Simulation summary

tetragonal Cr1 Rh1 Ti2 [P4/mmm, tetragonal] by r²SCAN -> formation energy -0.47 eV/atom
orthorhombic O3 Pt1 Sr2 [Immm, orthorhombic] by HSE06 -> calculated least direct gap 2.54 eV
Na2Pb3S4 [C2/c] by r2SCAN+rVV10 -> density 4.66 g/cm³, energy above competing phases 107 meV/atom, cohesive energy 3.41 eV/atom
monoclinic Sb3 Se6 Y1 [P2<sub>1</sub>/m, monoclinic] by r2SCAN+rVV10 -> volume 28.6 Å³/atom
orthorhombic As1 Cd1 Na1 [Pnma, orthorhombic] by r2SCAN+rVV10 -> formation energy -0.51 eV/atom
AgCdAlTe3 [Cm], (010) surface by r2SCAN+rVV10 -> surface energy 0.37 J/m2
Al11O15N [Cm] by r2SCAN+rVV10 -> shear modulus 123 GPa, Young's modulus 310 GPa
monoclinic Ga5 Na1 O8 [Cm, monoclinic] by HSE06 -> volume 10.6 Å³/atom
Mg3NiO4 [R-3m] by r2SCAN+U -> bulk modulus 178 GPa
tetragonal Al2 Mn1 Te4 [I-42m, tetragonal] by r2SCAN+rVV10 -> bulk modulus 35 GPa
orthorhombic Sb1 Sc1 Te1 [Pnma, orthorhombic] by r2SCAN+rVV10 -> bulk modulus 69 GPa
tetragonal Ge1 Mo1 O4 [I4<sub>1</sub>md, tetragonal] by r²SCAN -> net magnetic moment 0.33 μB/atom